First-principles data

At the rev-vdW-DF2 level, a bilayer of α-In2Se3-type In2S3 (fourfold side up) on α-In2Se3-type In2S3 (fourfold side down) in AbBcA AcBbA stacking (-2% in-plane biaxial strain, sites labeled bottom to top, uppercase for anions and lowercase for cations) (remark: not checked against measurements; a layer's own planes slip at some shifts, so it may keep its form only by symmetry) shows a total energy relative to the AbBcA BaCcB stacking of 87.77 meV per unit cell and a van der Waals gap (distance between facing atomic planes) of 3.653 Å.